{"formula": "D022 VPt3", "sg": "I4/mmm, tetragonal", "case": "Hf_{V} defect, 1/9 substitution", "xc": "r2SCAN-L", "density of electronic states g(E) within roughly 0.4 eV on either side of the Fermi level [states/eV per atom]": 0.883, "spin polarization around the Fermi energy [%]": 31.86, "cell spin magnetic moment [μ_B]": 7.106, "maximum site-projected spin moment [μ_B]": 1.026}
{"formula": "ScHfZr2", "sg": "Pnma", "case": "Ti substituting for Zr (site 2 of 2), 1 in 16", "xc": "HISS", "density of electronic states g(E) within roughly 0.4 eV on either side of the Fermi level [states/eV per atom]": 0.583}
{"formula": "Y2Au3AgGa4", "sg": "P-4m2, tetragonal", "case": "neutral Au_{Y} defect, cell size N_atoms = 30", "xc": "PBEsol", "density of electronic states g(E) within roughly 0.4 eV on either side of the Fermi level [states/eV per atom]": 0.446}
{"formula": "BaNb5O8", "sg": "P4/m, tetragonal", "case": "neutral Nb_{i} defect, cell size N_atoms = 28", "xc": "r2SCAN", "density of electronic states g(E) within roughly 0.4 eV on either side of the Fermi level [states/eV per atom]": 0.240}